First-principles data

Crystal & Space group & Functional & Result \\
\hline
CsKZn2Cl6 & C2/c & r2SCAN+rVV10 & energy separation between the two highest valence bands 0.00 eV \\
PuMnBaSe4 & P2_1/m & r2SCAN+rVV10 & energy above the ground-state hull 58 meV atom⁻¹; cohesive energy of the solid 4.50 eV atom⁻¹; crystallographic density Dx 6.62 g/cc; E_form (SOC) -1.604 eV atom⁻¹ \\
Y3P2S & P-3m1 & r2SCAN & formation enthalpy -2.07 eV atom⁻¹ \\
Y7Ge3N2 & Cmmm & r2SCAN & Y 4d electron count per atom (filled states) 1.9; centroid of the occupied Y 4d PDOS (EF = 0) -2.67 eV; Ge 4s electron count per atom (filled states) 1.4; centroid of the occupied Ge 4s PDOS (EF = 0) -8.65 eV; Ge 4p electron count per atom (filled states) 3.2; centroid of the occupied Ge 4p PDOS (EF = 0) -2.52 eV \\